| Compound | Space group | System | Functional | Remark | Result |
|---|---|---|---|---|---|
| interstitial oxygen in amorphous indium gallium zinc oxide (In:Ga:Zn = 2:1:3) | - | at a site where it rests at charge 0 as a peroxide ion, with O bonded to In at 2.16 Å, In at 2.25 Å, In at 2.29 Å, and O bonded to Zn at 2.07 Å, Zn at 2.10 Å | HSE06 (relaxed in HSE06) | a learned potential made the glass; not checked against measurements, and a related check on crystals missed; one site in one model; includes a lasting rearrangement of the glass | (2−/0) thermodynamic transition level above the valence band edge 1.48 eV |
| 3-atom tin cluster on the bare (001) face of β-Mo2N | - | best structure from the search, no reaction with the substrate | PBEsol | the same calculation in r2SCAN+rVV10 missed its lab check; the program warned about an electronic state | average energy per atom needed to remove all atoms of the cluster from the surface to vacuum as free atoms 4.44 eV |
| tungsten (110) surface with adsorbed AlCl | - | surface cell area 1.14 nm² | RPBE//rev-vdW-DF2 | not checked against measurements; at best metastable in rev-vdW-DF2; a forced packing, past saturation | average binding energy per adsorbate at 14.1 per nm², with negative meaning bound -1.21 eV |
| Al(CH3)3Br* → Al(CH3)2Br* + CH3* on Al-terminated Al3Ti(110) | - | - | harmonic transition-state theory on optB88-vdW//rev-vdW-DF2 | the same calculation in rev-vdW-DF2 missed its lab check on barriers; only an estimate, as no saddle converged; further bonds break past the saddle | log10 of the rate constant of the forward reaction in s⁻¹ at 200 °C 9.1; log10 of the rate constant of the forward reaction in s⁻¹ at 300 °C 9.7; log10 of the rate constant of the forward reaction in s⁻¹ at 400 °C 10.2 |
| Si(CH3)(OC(CF3)(CHC(CF3)(O)))/Ir(111) | - | - | optB88-vdW//rev-vdW-DF2 | the same calculation in rev-vdW-DF2 missed its lab check | formation energy with respect to gaseous CH4, SiH4, H2O, HF and H2 5.92 eV |
| beta-gallium(III) oxide | - | point defect Mn_Ga, lowest-energy structure taken separately for each charge | r2SCAN | the supercell may bias an open shell's anisotropy; not checked against measurements | P_min (q = +1, EF at VBM), lowest principal value of the elastic dipole tensor Pij (P > 0 for expansion) -3.8 eV; elastic dipole P_mid (intermediate eigenvalue, positive for outward expansion of the crystal), charge +1, EF = VBM -3.3 eV; P_max(q = +1, EF = E_VBM), largest eigenvalue of the elastic dipole tensor (positive = expansion) -2.3 eV |
| SiCl3⁺ + TaCl4 + 2e⁻ fragmentation channel of gas-phase Ta(SiCl3)Cl4 under electron impact | - | - | r2SCAN-D4//ωB97X-D3(BJ) | not checked against measurements | 0 K thermochemical threshold energy 9.83 eV |
| InGaZnO4 (IGZO) | #10 | point defect V_Zn, Ga and Zn ordered in rows, charge -1, spin 1/2, about Cs symmetry, nucleus: In with 6 O at 2.13 to 2.21 Å, 2.2 Å from the atom with the most spin | PBEsol on HSE06 geometries | this charge is never the stable one; the isotropic part lacks core polarization | Fermi contact hyperfine parameter a of ¹¹⁵In -116 MHz; axial hyperfine parameter b for indium-115 (with A∥ = a + 2b) -0.63 MHz |
| bare RuAl(110) | - | Si atom (bonded to 4 I, and to Al of the surface) of intact adsorbed SiI4, coverage 1.00 per nm² | r2SCAN ΔSCF on r2SCAN+rVV10 geometries | its lab check passed, but had no case like this; at best metastable, as a reacted form is lower | EB(Si 2p3/2) (EF = 0, calibrated to one experimental line) 100.39 eV |
| aqueous cleavage of the Sn-O bond of Sn(OH)3-OGa(OH)2(H2O) (a cluster model of an oxide of In, Ga, Zn or Sn, such as IGZO or ITO) by HF with H3O⁺ | - | 3 more waters included explicitly, 1 mol dm⁻³ etchant with its components already associated, metal first takes up the new ligand | ωB97M-V/SMD//B3LYP-D4 | this method missed its lab check; the metal has fewer neighbors than in many solids, so may react far more easily than its film; the metal may hold too few waters; ωB97M-V's barriers on metals are below measured ones; forms with a further bridge, which can be much lower, were left out | largest free energy barrier at 25 °C measured from the reactants or any preceding minimum 58.0 kJ mol⁻¹; log10 k (Eyring, per bond, k in s⁻¹, 25 °C, 1 M preassociated etchant) 2.6 |
| VN (vanadium nitride) | #187 | interstitial H (H_i) diffusion | r2SCAN | not checked against measurements | migration energy Em along [001] excluding zero-point energy 0.94 eV; energy barrier to diffusion along [001] with zero-point correction 0.83 eV |
| polar orthorhombic (Pca21) Hf0.5Zr0.5O2 with Ce on 6.25% of the cation sites | - | (001) film at -1% biaxial strain, one quasi-random Hf15Zr15Ce2O64 cell | r2SCAN+rVV10 | - | cell volume normalized per cation site 33.54 Å^3; mean polar shift of the anions from ideal fluorite positions 0.286 angstrom; mean biaxial stress (tension positive) -4.7 GPa |
| Langmuir–Hinshelwood step NH3* + O* → NH2* + OH* on the Si-terminated (10-11) plane of hexagonal-phase MoSi2 | - | - | harmonic transition-state theory on RPBE//rev-vdW-DF2 | - | log10 kb (s⁻¹ per site, unit coverages) at 300 °C 10.2 |
| Mo (molybdenum) | #229 | Fe on Mo's site at the top of the slip by 1/2[1-11] on (110) | r2SCAN | - | iron Bader net charge at the nearest site to the fault plane -0.05 e; distance between iron and its closest atom, for Fe on the site nearest the fault plane 2.692 angstrom; Bader charge on Fe in the bulk-like region far from the fault 0.01 e; dNN(Fe) far from the fault 2.727 angstrom; relaxation volume Ω_rel in the bulk-like region distant from the fault -2.8 Å^3 |
| TiC (titanium carbide) | #225 | Si diffusion via vacancies, on the Ti sublattice, in a pair with one Ti vacancy | RPBE on r2SCAN geometries | not checked against measurements | Eb(solute–vacancy), with Eb > 0 for attraction 0.83 eV |
| non-crystalline HfO2 on top of a single MoS2 monolayer | - | Hf atom (bonded to 7 O at 2.01 to 2.28 Å and 1 H at 2.27 Å; bonded to the added H; 5.7 Å into the amorphous HfO2 from the interface) at interstitial H (charge +1; 3.7 Å into the amorphous HfO2 from the interface) in a stack | r2SCAN ΔSCF on HSE06+D3(BJ) geometries | atoms' shifts narrowly missed their lab check; one small model of the interface; the frozen core made Hf's shifts 21% too large in test molecules | defect-induced shift in the Hf 4f binding energy of the same atom 0.45 eV |
| zinc blende AlN with La on 25% of the cation sites | - | stress-free, one quasi-random Al36La12N48 cell | HSE06 on r2SCAN+rVV10 geometries | not checked against measurements | valence-band maximum relative to that of the wurtzite phase, aligned at the anions -0.31 eV; shift of the conduction band minimum from its wurtzite-phase value, referenced to the anions 0.65 eV |
| CH_S in free-standing monolayer 1T-SnS2 | - | - | r2SCAN+rVV10 | one charge is never the lowest in HSE06 (negative U); such values missed their lab check | (0/+) thermodynamic transition level above the valence band edge 0.80 eV; donor ionization energy (0/+) 1.15 eV; ε(+1/0) vs. vacuum -6.31 eV; acceptor ionization energy (−/0) 0.76 eV; (−/0) thermodynamic transition level below the conduction band edge 1.19 eV; ε(0/-1) vs. vacuum -6.35 eV |
| reactant complex of the gas-phase reaction Ru(cyclo[CHCHCHCHN])(EtCp) + Si(NH2)4 → Ru(EtCp)(NH2) + Si(NH2)3(cyclo[NCHCHCHCH]) | - | singlet; second reactant: a molecular model of an amino group; surface modeled: silicon nitride | PBE0-D3(BJ)//ωB97X-D3(BJ) | not checked against measurements | ΔH(298 K) relative to separated reactants -28.5 kJ mol⁻¹ |
| NH3/freestanding 1L-MoS2 with V_S in the top S plane at a concentration of 1 per 16 sites of that plane | - | undissociated, 0.72 molecules/nm² | ωB97M-V//r2SCAN+rVV10 | not checked against measurements | adsorption energy E_ads (negative = exothermic) -0.38 eV |
| amorphous SiO2 surface with an OH density of 4.1 nm⁻² | - | reaction [CHO2]* + MoO2Cl2 → Cl* + [CHO2]MoO2Cl at a full inhibitor layer of HCOOH (bound by HCOOH + OH* → CHO2* + H2O; 4.1 per nm²), A = 1.45 nm², P = 10 Pa | transition-state theory on optB88-vdW//r2SCAN+rVV10 | not checked against measurements; an unconfirmed saddle; one patch of a glass that a learned potential made; the slab has a lower form; with estimated vibrations | log10 of the site-normalised net rate (s⁻¹) at 250 °C, parallel reactions not considered -9.5; log10 of the site-normalised net rate (s⁻¹) at 400 °C, parallel reactions not considered -7.5; log10 of the site-normalised net rate (s⁻¹) at 550 °C, parallel reactions not considered -6.1 |
| aqueous conversion of [MoO3(C2H4NO2)(H2O)]⁻ (distorted octahedral, singlet, ligand bound by 1 amine N and 1 carboxyl O) to [MoO2(C2H4NO2)(OH)2]⁻ (octahedral, singlet, ligand bound by 1 amine N and 1 carboxyl O) | - | balanced by liquid water; ligand, in any protonation state: glycinate | r2SCAN-D4/SMD//B3LYP-D4 with no outer waters | not checked against measurements | standard ΔG at 25 °C 6.4 kJ mol⁻¹ |
| Si2N2O (disilicon dinitride oxide) | - | recoiling N atom, sinoite-type, a > b > c, coordinated by 3 Si, 200-atom cell, T = 0 K, initial velocity along [0.34 0.45 -1], 51° from a bond vector toward a neighbor, aimed to miss the Si atom 1.1 Å ahead by 1.3 Å, one run at a recoil energy of 17.2 eV | HSE06 on r2SCAN geometries | not checked against measurements | trajectory's peak potential energy above that of the defect-free crystal 15.20 eV |
| wz-GaN:Zn,Ta with 8.33% Zn and 4.17% Ta as percentages of all cation sites | - | zero external stress, random alloy modelled by one Ga42Zn4Ta2N48 SQS | r2SCAN+rVV10 | - | cell volume normalized per cation site 22.94 Å^3; ratio of lattice constants c/a 1.625; mean u parameter 0.3770 |
| (110) face of silicon capped with hydrogen atoms | - | reaction AsH3(g) + H* → AsH2* + H2(g) (exchange with a surface group; the two bonds swap partners) at a surface Si atom, 1.25 nm² surface cell | r2SCAN+rVV10 | - | difference in zero-point energy between the transition state and the adsorbed state -0.07 eV; ZPE(TS) − ZPE(separated reactants) -0.04 eV; change in zero-point energy on adsorption, before reaction 0.03 eV; ZPE correction to the reaction energy, separated reactants → separated products -0.09 eV |
| monoclinic HfO2 | P21/c | Li on Hf's site | r2SCAN | - | no. of unpaired e⁻ (charge -1) 0.0; no. of unpaired e⁻ (charge -2) 1; no. of unpaired e⁻ (charge -3) 0.0 |
| bare Cu(111) substrate | - | ordered monolayer of the alcohol C18H38O (R-OH → RO* + ½ H2, R = octadecyl), 4.55 molecules/nm², 1 per cell | rev-vdW-DF2 | this kind of calculation missed its lab check | height of the monolayer's topmost atom above that of the uncoated surface, excluding hydrogen atoms 19.5 angstrom |
| gas-phase dissociative ionization e⁻ + TiCpH2 → TiH2 + Cp⁺ + 2 e⁻ | - | - | ωB97M-V//ωB97X-D3(BJ) | not checked against measurements; unsure, as CCSD(T) disagrees | 0 K thermochemical threshold energy 12.36 eV |
| PH2 on the (111) surface of rhodium | - | - | rev-vdW-DF2 | some starts fell apart, so it may be short-lived | net QTAIM charge on the adsorbate 0.17 e; work-function difference between the surface with and without the adsorbate, one adsorbate per 1.01 nm² -0.38 eV; maximum harmonic vibrational wavenumber of the adsorbate 2294 cm-1 |
| C (carbon) | #227 | vanadium at a substitutional site, 1E20 defects/cm3 of charge +1, V relaxes away from the ideal site, phonon scattering by carriers not included | PBEsol (partly with r2SCAN force constants) + T-matrix and Boltzmann transport | the same calculation in r2SCAN missed its lab check on dopants that give free carriers; from a small supercell, whose images affect the defect strongly | lattice thermal conductivity at room temperature with defect scattering from the mass difference only 715 W/m·K; lattice thermal conductivity κL at room temperature including only the force-constant perturbation of the defect 855 W/m·K |
| amorphous In-Ga-Zn oxide (In:Ga:Zn = 3:1:1) | - | Ga atom (bonded to 4 O at 1.84 to 2.00 Å), defect-free, quenched sample 4 | HSE06 on r2SCAN geometries | such values missed their lab check; a learned potential made the glass | ⁷¹Ga quadrupolar coupling constant C_Q 25.2 MHz |
| reaction Sc(CH3CH(CH2)CH3)Cp2* → ScCp2* + CH3CH(CH2)CH3* on Al/Sc-terminated Al3Sc(111) | - | - | harmonic transition-state theory on RPBE//rev-vdW-DF2 | - | log10 kb (s⁻¹ per site, unit coverages) at 300 °C 6.6 |